First-principles data

[HSE06@PBE] WSeTe (P63mc), sheet, 2 layers (remark: doubtful): VBM depth below vacuum = 5.5 eV
[PBE+D3(BJ)] α-SnO (P4/nmm), sheet, 3 layers: VBM depth below vacuum = 4.3 eV; vs experiment: SnO (P4/nmm): ionisation energy = 4.65 eV (film, p-type, measured in air, photoelectron spectroscopy in air)